1. NbWS₄, neutral antisite W on the Nb sublattice (W_Nb) in a sheet, 36-site supercell: DFT-PBE geometric thickness (center to center of the outermost atoms) 3.126 Å, average nearest-neighbor outward relaxation at the defect site -0.045 Å, largest atomic shift in the host crystal 0.054 Å
2. tin disulfide, neutral S-site vacancy (V_S) in a sheet, 36-site supercell: DFT-PBEsol geometric thickness (center to center of the outermost atoms) 3.336 Å, average nearest-neighbor outward relaxation at the defect site 0.091 Å, largest atomic shift in the host crystal 0.565 Å
3. ZrPtS2Se2, I substituting for S (next to 1 Pt and 2 Zr) in a sheet, 12.5% I: DFT-r2SCAN geometric thickness (center to center of the outermost atoms) 4.128 Å, mean dopant-site bond length (CN = 3) 3.145 Å, areal strain based on area per atom -0.351 %
4. NbS₂I₂, substitutional Te impurity at the I site (Te_I) in a sheet, 8.33% Te doping: DFT-r2SCAN geometric thickness (center to center of the outermost atoms) 4.076 Å, mean dopant-site bond length (CN = 2) 2.904 Å, areal strain based on area per atom -0.455 %
5. vanadium diselenide, substitutional Br impurity at the Se site (Br_Se) in a sheet, 12.5% Br doping: DFT-PBE geometric thickness (center to center of the outermost atoms) 3.332 Å, mean dopant-site bond length (CN = 3) 2.629 Å, areal strain based on area per atom 2.962 %
6. W₄S₃O₅, neutral O-site vacancy (V_O) (site 3 of 4) in a sheet, 36-site supercell: DFT-PBEsol geometric thickness (center to center of the outermost atoms) 3.398 Å, average nearest-neighbor outward relaxation at the defect site -0.001 Å, largest atomic shift in the host crystal 0.058 Å
7. NbWS2Se2, As substituting for Se (next to 2 Nb and 1 W) in a sheet, under +1.6% of biaxial strain in its plane, 25% As: DFT-PBE geometric thickness (center to center of the outermost atoms) 3.411 Å, mean dopant-site bond length (CN = 3) 2.619 Å, areal strain based on area per atom 0.000 %
8. HfSeTe, neutral Te-site vacancy (V_Te) in a sheet, in-plane strain εxx = εyy = +4.8%, 36 atoms per cell: DFT-PBE geometric thickness (center to center of the outermost atoms) 3.398 Å, average nearest-neighbor outward relaxation at the defect site 0.425 Å, largest atomic shift in the host crystal 0.446 Å
9. GeBi₂Te₄, neutral Ge-site vacancy (V_Ge) in a sheet, 28-site supercell: DFT-PBEsol geometric thickness (center to center of the outermost atoms) 10.99 Å, average nearest-neighbor outward relaxation at the defect site -0.229 Å, largest atomic shift in the host crystal 0.243 Å
10. BiSbSeTe₂, neutral antisite Sb on the Bi sublattice (Sb_Bi) in a sheet, 35-site supercell: DFT-PBE geometric thickness (center to center of the outermost atoms) 7.195 Å, average nearest-neighbor outward relaxation at the defect site -0.048 Å, largest atomic shift in the host crystal 0.098 Å
11. MoW2S6, neutral Mo vacancy in a sheet, 36-atom cell: DFT-r2SCAN geometric thickness (center to center of the outermost atoms) 3.131 Å, average nearest-neighbor outward relaxation at the defect site 0.073 Å, largest atomic shift in the host crystal 0.089 Å
12. Sc4SeS5, neutral S vacancy (site 1 of 5) in a sheet, 30-atom cell: DFT-PBE geometric thickness (center to center of the outermost atoms) 6.316 Å, average nearest-neighbor outward relaxation at the defect site 0.115 Å, largest atomic shift in the host crystal 0.215 Å